Relaxed structures from a DFT study of a Ga vacancy near the interface of Al2SiO5 on GaN(0001)

They can include metastable forms and reference structures, such as a clean host or a free molecule. Learned potentials proposed many of the starting structures, and made any amorphous part.

A periodic cell (Al30Ga74H4N75O76Si15, charge +2, net moment 1 μB), relaxed in r2SCAN:
274
Lattice="11.4785 0 0 -0.4415 11.47 0 0.5053 -0.5656 23.5528" pbc="T T T"
N 3.612 0.939 0.037
N 5.02 6.306 0.027
N 7.27 8.633 0.048
N 1.024 10.153 0.047
N 0.499 1.685 0.06
N 2.738 3.987 0.109
N 8.099 5.582 0.103
N 10.314 7.87 0.075
N 9.412 10.894 0.08
Ga 8.485 0.75 0.477
Ga 5.407 1.513 0.491
Ga 7.597 3.751 0.538
Ga 3.675 7.547 0.544
Ga 10.711 3.022 0.634
Ga 4.545 4.544 0.601
Ga 1.447 5.313 0.633
Ga 9.912 6.023 0.599
Ga 6.739 6.872 0.642
Ga 5.883 9.858 0.556
Ga 2.846 10.569 0.585
Ga 2.271 2.211 0.688
Ga 0.618 8.35 0.659
Ga 8.965 9.106 0.717
Ga -0.298 11.401 0.708
N 8.497 0.711 2.468
N 5.413 1.467 2.483
N 7.616 3.76 2.513
N 5.88 9.902 2.548
N 2.325 2.216 2.622
N 10.715 2.997 2.59
N 4.555 4.551 2.621
N 1.458 5.309 2.594
N 9.861 6.055 2.562
N 3.678 7.556 2.604
N 0.6 8.342 2.601
N 2.789 10.625 2.561
N -0.309 11.397 2.632
N 6.791 6.879 2.659
N 8.98 9.129 2.65
Ga 6.743 0.222 3.148
Ga 3.665 0.936 3.187
Ga 0.554 1.721 3.238
Ga 8.935 2.488 3.154
Ga 5.861 3.239 3.158
Ga 2.778 4.018 3.193
Ga 11.17 4.78 3.204
Ga 8.087 5.538 3.166
Ga 5.047 6.326 3.187
Ga 1.917 7.069 3.236
Ga 10.304 7.827 3.208
Ga 4.111 9.356 3.171
Ga 1.032 10.129 3.228
Ga 9.385 10.938 3.202
Ga 7.204 8.667 3.268
N 6.74 0.198 5.116
N 8.941 2.454 5.118
N 5.832 3.22 5.13
N 8.184 5.373 5.084
N 4.14 9.333 5.147
N 3.638 0.927 5.154
N 0.548 1.702 5.19
N 2.765 4.007 5.163
N 11.167 4.769 5.158
N 1.899 7.064 5.194
N 10.238 7.848 5.161
N 1.016 10.119 5.182
N 9.383 10.905 5.152
N 5.181 6.334 5.421
Ga 8.847 9.12 5.703
Ga 5.943 9.842 5.697
Ga 11.59 -0.09 5.819
Ga 8.501 0.693 5.776
Ga 5.392 1.429 5.776
Ga 2.31 2.199 5.812
Ga 10.694 2.983 5.776
Ga 7.595 3.686 5.76
Ga 4.501 4.4 5.847
Ga 1.438 5.273 5.806
Ga 9.84 6.054 5.76
Ga 0.542 8.358 5.819
Ga 2.781 10.621 5.819
Ga 3.609 7.633 5.87
N 6.347 6.59 6.049
N 6.447 6.637 7.363
N 8.476 0.674 7.727
N 5.356 1.437 7.722
N 10.668 2.966 7.728
N 7.558 3.705 7.707
N 1.404 5.263 7.749
N 9.801 6.04 7.697
N 8.882 9.068 7.673
N 5.804 9.835 7.67
N 11.544 -0.116 7.783
N 2.273 2.177 7.78
N 4.443 4.445 7.761
N 3.574 7.566 7.777
N 0.526 8.355 7.769
N 2.732 10.601 7.78
Ga 8.065 5.47 8.241
Ga 6.698 0.187 8.325
Ga 10.239 7.822 8.344
Ga 7.147 8.67 8.328
Ga 3.613 0.905 8.424
Ga 0.489 1.678 8.397
Ga 8.92 2.451 8.378
Ga 5.793 3.207 8.393
Ga 2.679 3.963 8.427
Ga 11.124 4.739 8.36
Ga 4.771 6.218 8.424
Ga 1.811 7.047 8.413
Ga 4.04 9.326 8.435
Ga 9.331 10.863 8.406
Ga 0.969 10.13 8.478
N 6.676 0.197 10.243
N 8.009 5.547 10.151
N 7.088 8.52 10.215
N 8.909 2.475 10.329
N 5.776 3.241 10.32
N 11.12 4.742 10.299
N 4.887 6.234 10.342
N 1.845 7.036 10.33
N 10.259 7.81 10.277
N 3.606 0.895 10.387
N 0.462 1.676 10.354
N 2.692 3.988 10.379
N 4.035 9.28 10.374
N 9.27 10.829 10.382
N 0.947 10.158 10.484
Ga 7.559 3.782 10.843
Ga 9.784 6.033 10.828
Ga 2.246 2.18 10.904
Ga 6.664 6.751 10.87
Ga 5.8 9.861 10.881
Ga 8.401 0.69 10.965
Ga 5.372 1.436 10.952
Ga 10.661 2.991 10.991
Ga 1.381 5.284 10.99
Ga 0.536 8.313 10.952
Ga 8.861 8.997 10.983
Ga 11.449 -0.08 11.055
Ga 4.454 4.476 11.068
Ga 3.584 7.511 11.12
Ga 2.78 10.574 11.138
H 8.845 8.609 12.454
O 6.815 6.409 12.646
O 6.061 10.302 12.572
O 7.541 3.831 12.685
O 9.75 5.672 12.661
O 0.935 8.172 12.741
O 8.321 1.069 12.823
O 5.436 1.796 12.8
O 2.202 2.072 12.754
O 11.057 0.361 12.896
O 11.066 3.147 12.88
O 4.132 4.137 12.92
O 1.137 5.438 12.876
O 3.539 7.035 12.88
O 3.316 10.389 12.884
Al 7.093 2.254 13.413
Al 0.583 1.769 13.528
Al 11.076 4.823 13.508
Al 8.165 5.427 13.503
Al 3.84 2.215 13.616
Al 2.136 6.617 13.812
Al 9.479 0.167 13.89
O 8.13 10.071 14.032
Si 6.442 10.062 14.089
Si 0.534 8.806 14.177
Al 6.321 7.037 14.267
O 10.469 8.852 14.444
O 1.316 10.192 14.425
Si 2.863 10.763 14.38
Si 4.271 4.737 14.457
O 3.439 0.861 14.63
O 8.095 7.016 14.601
O 5.905 8.641 14.611
O 8.827 4.461 14.824
O 5.568 5.568 14.818
Al 8.822 8.607 14.868
O 6.449 -0.279 15.125
O 7.117 2.421 15.08
O 4.081 3.228 15.142
O 2.954 5.501 15.11
O 1.152 7.535 15.076
O 0.77 1.736 15.199
O 11.205 5.254 15.279
O 9.71 0.759 15.456
O 3.547 10.259 15.842
Si 9.77 4.758 16.036
Al 0.104 6.76 16.443
O 8.625 9.195 16.442
Al 5.615 -0.37 16.64
Al 1.077 0.839 16.582
Si 6.687 2.452 16.58
O 5.322 1.53 16.843
Al 3.641 2.414 16.783
O 10.108 3.377 16.871
O 9.677 6.121 16.948
O 0.764 10.589 16.874
Al 9.505 1.368 17.008
O 1.785 3.516 16.993
Al 2.785 5.055 16.989
O 6.626 3.909 17.22
O 2.703 0.986 17.304
O 1.47 6.195 17.432
O 11.157 8.16 17.399
Al 2.661 10.64 17.394
O 7.794 1.628 17.532
Al 0.241 3.253 17.719
O 3.902 6.632 17.702
O 6.711 6.803 17.732
O 6.538 10.147 17.749
O 4.029 3.908 17.758
Si 8.148 9.708 17.843
O 11.312 1.401 17.887
Si 0.392 9.434 17.972
O 9.378 -0.275 18.226
Al 8.431 6.757 18.231
O 2.026 9.067 18.199
O 4.218 10.813 18.209
Si 5.328 6.923 18.532
Al 2.421 7.342 18.455
Al 5.586 4.109 18.598
O 8.431 8.462 18.857
O 11.326 4.124 19.176
Al 5.453 10.087 19.218
O 11.251 10.2 19.218
Al 10.759 0.154 19.256
O 8.831 5.337 19.284
O 4.981 8.322 19.308
Al 7.549 1.742 19.384
O 9.168 2.567 19.485
O 6.219 2.844 19.65
O 5.403 5.608 19.565
Si 9.768 4.12 19.677
O 7.109 0.09 19.954
O 2.113 6.975 20.066
O 10.704 0.916 20.905
O 5.374 10.044 21.094
O 1.779 -0.355 21.306
O 1.444 2.586 21.315
O 10.138 3.846 21.307
O 2.361 4.739 21.329
O 9.421 7.312 21.313
O 7.668 1.966 21.363
O 4.633 2.603 21.434
O 6.387 7.511 21.36
O 2.961 9.051 21.384
O 8.071 9.886 21.356
Al 9.45 2.163 21.519
Si 6.257 2.941 21.515
O 6.716 4.485 21.526
Al 5.706 5.889 21.497
O 0.33 6.048 21.491
Si 2.451 6.367 21.509
O 4.088 6.686 21.543
Al 4.643 8.446 21.516
O 0.261 8.669 21.459
Si 6.778 10.828 21.475
Al 0.488 4.247 21.562
Al 0.855 1.006 21.75
Al 7.965 8.164 21.678
Al 3.079 3.216 21.804
Si 1.551 9.609 21.817
Si 10.908 7.336 21.864
H 4.064 0.376 22.569
H 8.55 5.041 22.635
H 9.924 10.244 22.613
N 7.202 -0.324 23.262
N 9.491 1.957 23.425
N 6.336 2.712 23.443
N 2.352 6.537 23.4
N 11.726 4.187 23.516
N 4.662 8.75 23.518

A periodic cell (Al30Ga74H4N75O76Si15, charge +2, net moment 1 μB), relaxed in r2SCAN:
274
Lattice="11.4785 0 0 -0.4415 11.47 0 0.5053 -0.5656 23.5528" pbc="T T T"
N 3.591 0.92 0.027
N 7.241 8.605 0.045
N 1 10.133 0.038
N 0.475 1.66 0.055
N 2.706 3.963 0.083
N 8.077 5.549 0.102
N 10.288 7.846 0.064
N 9.386 10.864 0.08
Ga 8.46 0.712 0.488
Ga 5.385 1.487 0.49
Ga 7.571 3.71 0.506
Ga 3.645 7.533 0.537
Ga 10.695 2.998 0.626
Ga 4.512 4.52 0.581
Ga 1.428 5.294 0.612
Ga 9.904 6.002 0.557
Ga 6.686 6.841 0.605
Ga 0.596 8.331 0.646
Ga 5.852 9.831 0.566
Ga 2.823 10.55 0.578
Ga 2.25 2.191 0.677
Ga 8.936 9.076 0.723
Ga -0.325 11.375 0.706
N 8.473 0.678 2.481
N 5.401 1.442 2.482
N 7.604 3.718 2.518
N 3.635 7.555 2.545
N 5.855 9.865 2.54
N 2.299 2.193 2.609
N 10.697 2.973 2.585
N 4.521 4.507 2.562
N 1.437 5.294 2.578
N 9.847 6.032 2.569
N 6.736 6.8 2.605
N 0.569 8.327 2.588
N 8.943 9.088 2.646
N 2.761 10.616 2.551
N -0.344 11.373 2.631
Ga 8.06 5.513 2.949
Ga 8.93 2.445 3.149
Ga 5.822 3.223 3.143
Ga 6.715 0.175 3.162
Ga 3.645 0.921 3.182
Ga 0.539 1.692 3.233
Ga 2.761 3.996 3.182
Ga 11.166 4.749 3.187
Ga 4.965 6.291 3.225
Ga 1.899 7.061 3.225
Ga 10.282 7.825 3.209
Ga 4.082 9.339 3.169
Ga 1.009 10.114 3.221
Ga 9.354 10.888 3.213
Ga 7.155 8.576 3.259
N 6.711 0.199 5.134
N 8.939 2.458 5.119
N 5.844 3.254 5.118
N 11.155 4.744 5.146
N 4.056 9.366 5.143
N 3.629 0.94 5.151
N 0.541 1.694 5.189
N 2.748 3.983 5.153
N 4.896 6.291 5.157
N 1.861 7.071 5.181
N 10.251 7.819 5.169
N 7.158 8.659 5.181
N 0.982 10.124 5.179
N 9.373 10.891 5.168
Ga 11.574 -0.087 5.82
Ga 8.477 0.663 5.781
Ga 5.381 1.454 5.769
Ga 2.311 2.21 5.802
Ga 10.701 2.964 5.781
Ga 7.592 3.645 5.761
Ga 4.517 4.537 5.761
Ga 1.463 5.278 5.782
Ga 9.923 6.049 5.776
Ga 3.657 7.584 5.781
Ga 0.564 8.354 5.817
Ga 8.903 9.096 5.778
Ga 5.813 9.863 5.768
Ga 2.748 10.627 5.811
N 6.783 6.727 6.22
N 6.678 6.828 7.421
N 8.485 0.69 7.737
N 5.366 1.483 7.721
N 10.688 2.982 7.732
N 7.587 3.737 7.693
N 4.49 4.514 7.726
N 1.431 5.283 7.735
N 9.829 6.049 7.695
N 3.622 7.588 7.743
N 8.927 9.103 7.743
N 5.791 9.893 7.736
N 11.559 -0.089 7.792
N 2.294 2.206 7.779
N 0.547 8.37 7.775
N 2.733 10.626 7.783
Ga 6.697 0.232 8.344
Ga 8.16 5.428 8.33
Ga 3.625 0.927 8.419
Ga 0.518 1.697 8.401
Ga 8.947 2.453 8.383
Ga 5.793 3.252 8.378
Ga 2.723 3.99 8.402
Ga 11.173 4.743 8.367
Ga 1.848 7.072 8.393
Ga 10.267 7.85 8.376
Ga 7.171 8.764 8.377
Ga 4.042 9.349 8.441
Ga 9.357 10.892 8.433
Ga 4.737 6.245 8.456
Ga 0.981 10.152 8.481
N 8.049 5.563 10.202
N 6.695 0.235 10.261
N 8.93 2.499 10.332
N 5.8 3.276 10.312
N 11.148 4.763 10.303
N 1.878 7.057 10.32
N 10.288 7.822 10.302
N 7.114 8.563 10.26
N 3.625 0.92 10.386
N 0.485 1.699 10.358
N 2.726 4.014 10.366
N 4.921 6.267 10.353
N 4.048 9.305 10.385
N 9.292 10.857 10.409
N 0.964 10.18 10.49
Ga 2.271 2.209 10.9
Ga 7.578 3.793 10.868
Ga 9.828 6.054 10.869
Ga 6.696 6.789 10.889
Ga 5.81 9.897 10.9
Ga 8.42 0.713 10.981
Ga 5.388 1.468 10.951
Ga 10.686 3.01 10.997
Ga 1.416 5.307 10.984
Ga 0.57 8.333 10.955
Ga 8.89 9.024 11.011
Ga 11.473 -0.057 11.068
Ga 4.48 4.502 11.077
Ga 3.605 7.545 11.135
Ga 2.795 10.601 11.141
H 8.904 8.606 12.475
O 6.058 10.358 12.589
O 7.559 3.842 12.703
O 9.774 5.677 12.691
O 6.832 6.414 12.658
O 0.962 8.183 12.745
O 8.348 1.095 12.835
O 5.452 1.822 12.799
O 2.224 2.095 12.752
O 11.081 0.379 12.908
O 11.089 3.161 12.884
O 4.151 4.16 12.923
O 1.163 5.453 12.872
O 3.561 7.049 12.886
O 3.323 10.405 12.887
Al 7.108 2.264 13.422
Al 0.609 1.784 13.533
Al 11.112 4.832 13.517
Al 8.183 5.436 13.526
Al 3.857 2.23 13.617
Al 2.155 6.633 13.816
Al 9.502 0.187 13.901
O 8.146 10.092 14.021
Si 6.458 10.085 14.094
Si 0.55 8.817 14.179
Al 6.338 7.05 14.277
O 10.484 8.867 14.439
O 1.33 10.203 14.431
Si 2.875 10.777 14.384
Si 4.283 4.752 14.465
O 3.455 0.876 14.631
O 8.112 7.031 14.609
O 5.923 8.658 14.597
O 5.577 5.586 14.83
O 8.815 4.468 14.857
Al 8.837 8.626 14.863
O 6.472 -0.268 15.145
O 7.122 2.424 15.086
O 4.091 3.24 15.142
O 2.96 5.51 15.113
O 1.161 7.542 15.076
O 0.793 1.751 15.201
O 11.211 5.258 15.282
O 9.732 0.775 15.469
O 3.558 10.27 15.843
Si 9.78 4.762 16.051
Al 0.105 6.767 16.442
O 8.628 9.227 16.429
Al 5.624 -0.369 16.65
Al 1.081 0.857 16.591
Si 6.692 2.451 16.584
O 5.326 1.532 16.844
Al 3.655 2.412 16.778
O 10.119 3.393 16.901
O 0.77 10.605 16.877
Al 9.508 1.364 17.027
O 1.772 3.529 17.015
Al 2.782 5.058 16.997
O 9.691 6.13 16.957
O 6.632 3.907 17.224
O 2.71 0.995 17.307
O 1.465 6.2 17.433
O 11.157 8.177 17.378
Al 2.664 10.649 17.395
O 7.791 1.616 17.53
O 3.894 6.621 17.703
O 6.71 6.799 17.726
Al 0.243 3.26 17.76
O 4.031 3.904 17.752
Si 8.148 9.708 17.839
O 6.536 10.141 17.751
O 11.316 1.403 17.902
Si 0.395 9.441 17.964
O 9.375 -0.273 18.232
Al 8.429 6.749 18.231
O 2.028 9.07 18.192
O 4.219 10.818 18.212
Si 5.325 6.914 18.526
Al 2.417 7.345 18.458
Al 5.585 4.099 18.596
O 8.437 8.457 18.84
O 11.326 4.102 19.24
Al 5.447 10.077 19.218
O 11.248 10.194 19.214
Al 10.757 0.147 19.261
O 8.822 5.319 19.274
O 4.969 8.315 19.29
Al 7.542 1.721 19.383
O 9.162 2.545 19.471
O 6.212 2.825 19.641
O 5.401 5.597 19.555
Si 9.742 4.098 19.691
O 7.098 0.072 19.957
O 2.069 6.967 20.059
O 10.686 0.897 20.911
O 5.355 10.03 21.089
O 1.759 -0.373 21.298
O 1.423 2.562 21.296
O 10.09 3.822 21.322
O 2.333 4.724 21.299
O 9.389 7.297 21.304
O 6.363 7.496 21.349
O 7.657 1.952 21.356
O 4.615 2.604 21.415
O 2.937 9.036 21.368
O 8.052 9.866 21.355
Al 9.434 2.132 21.527
Si 6.242 2.928 21.501
Al 0.461 4.226 21.511
O 6.709 4.47 21.514
Al 5.682 5.871 21.489
O 0.278 6.02 21.472
Si 2.434 6.352 21.493
O 4.064 6.673 21.507
Al 4.62 8.434 21.517
O 0.234 8.65 21.453
Si 6.76 10.807 21.479
Al 0.84 0.986 21.749
Al 7.937 8.145 21.684
Al 3.054 3.202 21.783
Si 10.878 7.317 21.849
Si 1.527 9.589 21.809
H 4.048 0.356 22.558
H 8.534 4.998 22.632
H 9.893 10.217 22.614
N 7.181 -0.347 23.263
N 9.47 1.922 23.432
N 6.312 2.687 23.427
N 2.323 6.519 23.372
N 11.705 4.16 23.497
N 5.481 5.715 23.535
N 4.637 8.734 23.498

A periodic cell (Al30Ga74H4N75O76Si15, charge +2, net moment 1 μB), relaxed in r2SCAN:
274
Lattice="11.4785 0 0 -0.4415 11.47 0 0.5053 -0.5656 23.5528" pbc="T T T"
N 3.606 0.91 0.041
N 5.002 6.27 0.019
N 0.491 1.64 0.064
N 2.729 3.952 0.105
N 8.106 5.524 0.085
N 10.298 7.828 0.095
N 7.252 8.574 0.076
N 1.009 10.119 0.056
N 9.394 10.835 0.105
Ga 8.475 0.7 0.488
Ga 5.402 1.477 0.5
Ga 7.6 3.705 0.539
Ga 3.663 7.519 0.54
Ga 10.709 2.98 0.633
Ga 4.535 4.508 0.597
Ga 1.444 5.28 0.626
Ga 9.905 5.975 0.605
Ga 6.737 6.786 0.626
Ga 5.867 9.808 0.577
Ga 2.831 10.543 0.586
Ga 2.262 2.179 0.69
Ga 0.606 8.316 0.664
Ga -0.318 11.36 0.721
Ga 8.943 9.05 0.755
N 8.484 0.648 2.481
N 5.416 1.426 2.494
N 7.637 3.699 2.525
N 2.316 2.191 2.625
N 10.718 2.949 2.584
N 4.554 4.517 2.613
N 1.463 5.28 2.586
N 9.864 5.999 2.581
N 6.808 6.724 2.633
N 3.667 7.539 2.592
N 0.579 8.311 2.607
N 5.871 9.827 2.585
N 2.763 10.611 2.561
N -0.348 11.351 2.648
N 8.922 9.048 2.703
Ga 6.733 0.161 3.164
Ga 3.658 0.918 3.195
Ga 0.551 1.675 3.242
Ga 8.95 2.417 3.155
Ga 5.866 3.21 3.152
Ga 2.785 3.995 3.199
Ga 11.191 4.725 3.196
Ga 8.129 5.438 3.237
Ga 5.032 6.303 3.176
Ga 1.909 7.042 3.229
Ga 10.292 7.78 3.224
Ga 7.138 8.499 3.229
Ga 4.075 9.342 3.182
Ga 1.01 10.1 3.235
Ga 9.349 10.862 3.23
N 6.724 0.161 5.133
N 8.961 2.418 5.113
N 5.904 3.277 5.116
N 11.19 4.721 5.143
N 4.025 9.394 5.148
N 3.649 0.956 5.157
N 0.565 1.669 5.193
N 2.828 4.044 5.166
N 1.894 7.057 5.181
N 10.23 7.755 5.172
N 0.964 10.103 5.186
N 9.312 10.807 5.183
N 5.222 6.521 5.327
N 6.941 8.315 5.338
Ga 7.705 3.792 5.676
Ga 9.779 5.93 5.696
Ga 11.551 -0.114 5.831
Ga 8.481 0.669 5.801
Ga 5.411 1.48 5.776
Ga 2.335 2.234 5.812
Ga 10.716 2.946 5.774
Ga 4.606 4.533 5.81
Ga 1.456 5.271 5.801
Ga 3.6 7.661 5.836
Ga 0.539 8.322 5.825
Ga 8.915 9.007 5.832
Ga 5.732 9.911 5.824
Ga 2.71 10.663 5.83
N 6.391 7.108 5.932
N 6.582 6.926 7.355
N 7.586 3.771 7.64
N 9.796 6.048 7.645
N 8.476 0.708 7.74
N 5.364 1.499 7.715
N 10.684 2.984 7.717
N 4.49 4.543 7.726
N 1.415 5.293 7.737
N 8.9 9.104 7.748
N 5.77 9.923 7.745
N 11.539 -0.085 7.789
N 2.291 2.23 7.774
N 3.591 7.614 7.752
N 0.533 8.372 7.768
N 2.711 10.649 7.787
Ga 8.035 5.547 8.197
Ga 11.13 4.762 8.338
Ga 10.248 7.827 8.35
Ga 7.113 8.662 8.308
Ga 6.695 0.247 8.355
Ga 3.621 0.952 8.42
Ga 0.508 1.708 8.394
Ga 8.926 2.498 8.355
Ga 5.815 3.275 8.35
Ga 2.725 4.021 8.402
Ga 4.855 6.314 8.369
Ga 1.837 7.073 8.403
Ga 9.33 10.893 8.432
Ga 4.019 9.374 8.456
Ga 0.958 10.155 8.483
N 8.013 5.595 10.122
N 7.095 8.576 10.222
N 6.684 0.251 10.263
N 0.477 1.71 10.349
N 8.917 2.52 10.309
N 5.79 3.291 10.286
N 11.131 4.775 10.278
N 4.914 6.29 10.305
N 1.861 7.071 10.319
N 10.273 7.83 10.277
N 3.616 0.937 10.382
N 2.714 4.031 10.358
N 4.035 9.323 10.386
N 9.278 10.872 10.399
N 0.95 10.188 10.487
Ga 7.568 3.83 10.822
Ga 9.788 6.057 10.815
Ga 5.38 1.492 10.941
Ga 2.261 2.227 10.894
Ga 6.681 6.807 10.865
Ga 5.811 9.906 10.884
Ga 8.413 0.738 10.965
Ga 10.672 3.025 10.974
Ga 4.475 4.532 11.04
Ga 1.394 5.319 10.968
Ga 0.548 8.34 10.951
Ga 8.865 9.03 10.975
Ga 11.459 -0.045 11.057
Ga 3.602 7.546 11.107
Ga 2.783 10.617 11.139
H 8.888 8.629 12.445
O 9.757 5.689 12.648
O 6.822 6.429 12.636
O 6.047 10.348 12.582
O 2.216 2.104 12.747
O 7.55 3.861 12.668
O 0.957 8.202 12.741
O 8.34 1.108 12.824
O 5.448 1.836 12.791
O 11.072 0.389 12.897
O 11.08 3.174 12.868
O 4.149 4.176 12.898
O 1.146 5.469 12.857
O 3.555 7.056 12.864
O 3.313 10.439 12.886
Al 7.106 2.289 13.405
Al 0.596 1.797 13.521
Al 11.089 4.85 13.49
Al 8.174 5.449 13.494
Al 3.853 2.243 13.604
Al 2.147 6.646 13.794
Al 9.491 0.191 13.883
O 8.139 10.095 14.014
Si 6.45 10.087 14.087
Si 0.547 8.831 14.176
Al 6.332 7.059 14.255
Si 4.281 4.767 14.438
O 10.481 8.876 14.441
O 1.324 10.22 14.433
Si 2.867 10.799 14.384
O 3.45 0.899 14.64
O 8.108 7.036 14.589
O 5.918 8.662 14.602
O 8.82 4.476 14.819
O 5.577 5.595 14.813
Al 8.83 8.63 14.851
O 6.469 -0.268 15.143
O 7.121 2.432 15.075
O 4.093 3.257 15.125
O 2.959 5.523 15.095
O 1.161 7.554 15.07
O 0.778 1.743 15.192
O 11.203 5.27 15.264
O 9.723 0.763 15.457
O 3.552 10.283 15.841
Si 9.772 4.764 16.026
Al 0.109 6.767 16.429
O 8.621 9.212 16.427
Al 5.618 -0.369 16.645
Al 1.074 0.837 16.572
Si 6.688 2.449 16.574
O 5.32 1.531 16.835
Al 3.64 2.41 16.752
O 10.111 3.386 16.866
O 9.678 6.121 16.946
O 0.767 10.589 16.88
Al 9.503 1.359 17.011
O 1.781 3.523 16.976
Al 2.788 5.055 16.973
O 6.631 3.901 17.227
O 2.7 0.989 17.3
O 1.47 6.194 17.419
O 11.158 8.16 17.391
Al 2.661 10.646 17.397
O 7.788 1.612 17.526
Al 0.243 3.253 17.711
O 4.027 3.898 17.744
O 3.901 6.621 17.703
O 6.712 6.789 17.745
Si 8.149 9.698 17.838
O 6.536 10.131 17.758
O 11.31 1.397 17.882
Si 0.395 9.429 17.971
O 9.376 -0.282 18.227
Al 8.435 6.74 18.231
O 2.029 9.062 18.2
O 4.22 10.81 18.215
Si 5.325 6.903 18.537
Al 2.417 7.333 18.453
Al 5.578 4.086 18.596
O 8.445 8.448 18.842
Al 10.76 0.146 19.249
O 11.331 4.096 19.189
Al 5.449 10.067 19.22
O 11.252 10.191 19.219
O 8.837 5.315 19.283
O 4.974 8.302 19.317
Al 7.546 1.715 19.381
O 9.166 2.54 19.477
O 6.214 2.817 19.649
O 5.394 5.584 19.566
Si 9.766 4.091 19.676
O 7.115 0.062 19.97
O 2.095 6.947 20.059
O 10.701 0.891 20.907
O 5.359 10.022 21.099
O 1.773 -0.39 21.311
O 1.44 2.551 21.32
O 10.131 3.812 21.308
O 2.351 4.71 21.326
O 9.404 7.271 21.332
O 7.667 1.949 21.365
O 4.63 2.575 21.437
O 6.372 7.482 21.37
O 2.943 9.011 21.392
O 8.057 9.839 21.376
Al 9.448 2.13 21.523
Si 6.254 2.915 21.51
O 6.707 4.46 21.529
Al 5.688 5.859 21.495
O 0.321 6.019 21.502
Si 2.435 6.341 21.504
O 4.072 6.659 21.539
Al 4.63 8.419 21.514
O 0.238 8.639 21.474
Si 6.769 10.789 21.487
Al 0.481 4.214 21.554
Al 7.95 8.12 21.706
Al 0.851 0.97 21.753
Al 3.074 3.186 21.8
Si 1.535 9.575 21.825
Si 10.892 7.301 21.879
H 4.063 0.35 22.572
H 8.574 4.975 22.616
H 9.906 10.172 22.64
N 7.192 -0.368 23.278
N 9.488 1.907 23.431
N 2.34 6.507 23.399
N 6.334 2.677 23.451
N 11.72 4.147 23.517
N 4.649 8.723 23.521
